crystal  space group  system  method  remark  result
AlSc5N6(010) surface  Cmmm  slab thickness = 19.8 Å  PBEsol  -  surface energy σ 1.21 J/m²
MnCr5Ta6(001) surface  Immm  slab thickness = 19.4 Å  HISS  -  work function 5.13 eV
Pb8Se3Te5  P-4m2  neutral Te self-interstitial, 32-atom host supercell  HSE06  -  calculated width of the largest electronic gap close to E_F 0.791 eV; calculated ε(lowest unoccupied) − ε(highest occupied) 0.791 eV
V2O3F3  P1  -  PBEsol+DMFT  -  largest local d moment surviving at long times in the paramagnet 0.872 μ_B; largest instantaneous d-shell magnetic moment 1.579 μ_B
MgLa2Sn8  Cmmm  Ga substituting for Sn (site 2 of 3), 1 in 24  r2SCAN  -  ΔE_sub 0.14 eV
AuPt3  Pm-3m  Co replacing Au, sublattice concentration 1/8  PBEsol  -  ΔE_sub -0.23 eV
pyrite-type SnN2  -  neutral interstitial H atom, Sn-rich environment, 24 atoms per supercell  HSE06  doubtful: it includes the strain energy of another functional's geometry  energy of formation 2.95 eV
Cd3HgZn4S8  Pm  neutral Hg-on-Zn antisite (site 3 of 4), 32-atom cell  MS0  -  calculated width of the largest electronic gap close to E_F 1.302 eV; calculated ε(lowest unoccupied) − ε(highest occupied) 1.302 eV